Simulation summary

Within r²SCAN+rVV10, F₅Li₂OV in Imm2 is found to have a ρ_calc of 2.54 g cm⁻³, a signed distance to the hull of all other phases (positive above) of 77 meV atom⁻¹ and a cohesive energy Ec of 4.70 eV/atom.